Calculated properties

## trigonal ZrMgSb2 [P-3m1, No. 164]
PET-OMat-S (machine-learned potential) results
G_VRH: 24.90 GPa
Young's modulus E in the Hill approximation: 65.66 GPa
C11: 76.26 GPa
C12: 45.07 GPa
C13: 53.07 GPa
C33: 95.06 GPa

## monoclinic Zn8Se3Te5 [Cm, No. 8]
SevenNet-l3i5 (machine-learned potential) results
G_VRH: 19.47 GPa
Young's modulus E in the Hill approximation: 51.42 GPa
polycrystalline Poisson's ratio ν (Hill average): 0.321

## triclinic RhIr3P8 [P1, No. 1]
SevenNet-l3i5 (machine-learned potential) results
G_VRH: 50.40 GPa
Young's modulus E in the Hill approximation: 138.0 GPa
maximum zone-centre phonon frequency ω_max of the modelled cell: 445.1 cm^-1
formation energy referenced to the P21/c phases of RhP2 and IrP2: -2.396 meV/atom
polycrystalline Poisson's ratio ν (Hill average): 0.369
polycrystalline longitudinal sound velocity: 5.408 km s⁻¹

## Ga4AlPSb4 [R3m]
PET-OMAD-S (machine-learned potential) results
G_VRH: 27.19 GPa
Young's modulus E in the Hill approximation: 69.54 GPa
C11: 92.79 GPa
C12: 34.09 GPa
C13: 28.67 GPa
C33: 103.5 GPa